First-principles data

At the r2SCAN+rVV10 level, Pa3 Sb5 V1 (P63/mcm) shows a net magnetic moment μ of 0.70 μ_B/atom.

According to r2SCAN, Ca1 Fe3 O5 (C2/m) (remark: the magnetic order is undecided) has a net magnetic moment μ of 0.00 μ_B/atom.

According to r2SCAN+rVV10, C1 Ca2 (Fm-3m) has a net magnetic moment μ of 0.00 μ_B/atom.

According to r2SCAN, Mo2 O11 Ta2 (R-3m) has a net magnetic moment μ of 0.00 μ_B/atom.

According to r2SCAN+rVV10, Na4SiS4 (sodium tetrathiosilicate) (P-43m) has a net magnetic moment μ of 0.00 μ_B/atom.

At the r2SCAN level, B1 Hf5 Si3 (P63/mcm) shows a net magnetic moment μ of 0.00 μ_B/atom.

According to r2SCAN, B1 Fe1 Ni1 (P4/mbm) has a net magnetic moment μ of 0.88 μ_B/atom.

According to r2SCAN+rVV10, Cl1 F5 Sc2 (Pm) has a net magnetic moment μ of 0.00 μ_B/atom.

At the r2SCAN+U level, KFeO2 (potassium monoferrite) (R3) shows a net magnetic moment μ of 0.00 μ_B/atom.

According to HSE06+D3, HgAu2Se2 (C2/m) has a net magnetic moment μ of 0.00 μ_B/atom.

At the r2SCAN level, PtAl2 (platinum dialuminide) (I4/mcm) shows a net magnetic moment μ of 0.00 μ_B/atom.

According to r2SCAN, Li2MgSiO4 (P2/m) has a net magnetic moment μ of 0.00 μ_B/atom.

At the r2SCAN level, Al5 La1 Pt1 Ti2 (I4mm) shows a net magnetic moment μ of 0.06 μ_B/atom.

According to r2SCAN+rVV10, Cs2 Hg1 Te4 (I-42d) has a net magnetic moment μ of 0.00 μ_B/atom.

At the r2SCAN level, As4 Cd1 Ga4 S1 (R3m) shows a net magnetic moment μ of 0.00 μ_B/atom.

At the r2SCAN+U level, Ag5Mn4O10 (P1) shows a net magnetic moment μ of 0.68 μ_B/atom.

According to r2SCAN, O6 Pa2 Sr1 (P63/mcm) has a net magnetic moment μ of 0.00 μ_B/atom.

At the r2SCAN level, K2CuMoF6 (Fm-3m) shows a net magnetic moment μ of 0.00 μ_B/atom.

At the HSE06 level, F5 I1 Mn1 Ra2 (Immm) shows a net magnetic moment μ of 0.00 μ_B/atom.

At the r2SCAN level, Ca2 S4 Sn1 Sr1 (Pmn21) shows a net magnetic moment μ of 0.00 μ_B/atom.

At the r2SCAN+U level, CuNi2O3 (C2/c) shows a net magnetic moment μ of 0.00 μ_B/atom.

According to r2SCAN, O5 P1 Re1 (C2/c) has a net magnetic moment μ of 0.00 μ_B/atom.

At the r2SCAN level, epsilon-lutetium sesquisulfide shows a net magnetic moment μ of 0.00 μ_B/atom.

At the PBE level, B1 Ir5 Os1 Ti2 (P4/nmm) shows a net magnetic moment μ of 0.00 μ_B/atom.